Experimentally, WGe2 (I4/mmm) has a = 3.32, c = 8.192 Å (β, C11b MoSi2-type, high-pressure synthesised phase). Within DFT (PBE), WGe₂ (space group I4/mmm) is found to have an a of 3.343 Å and a lattice parameter c of 8.300 Å.
A tellurium-for-iodine substitution in gamma-CuI (1 in every 16 substituted) was studied in SevenNet-l3i5 (machine-learned potential), where its substitutional energy equals 0.40 eV.